{"formula": "rock-salt cadmium monosulfide", "sg": "No. 225", "case": "anion: S", "xc": "r2SCAN", "hydrolysis energy (forming H₂S) [eV per H₂O]": 0.53}
{"formula": "orthorhombic Tl₂P₂S₆", "sg": "No. 71", "case": "anion: S", "xc": "r2SCAN", "hydrolysis energy (forming H₂S) [eV per H₂O]": -0.49}
{"formula": "monoclinic MoTa₄S₁₀", "sg": "No. 8", "case": "anion: S", "xc": "r2SCAN+rVV10", "hydrolysis energy (forming H₂S) [eV per H₂O]": -0.74}
{"formula": "Sc3SeS2", "sg": "Immm", "case": "anion: S", "xc": "r2SCAN", "hydrolysis energy (forming H₂S) [eV per H₂O]": -2.01}
{"formula": "triclinic ScSeS", "sg": "No. 2", "case": "anion: S", "xc": "r2SCAN", "hydrolysis energy (forming H₂S) [eV per H₂O]": -0.69}
{"formula": "Cu2HgSiS4", "sg": "Pmn21", "case": "anion: S", "xc": "r2SCAN", "hydrolysis energy (forming H₂S) [eV per H₂O]": -1.21}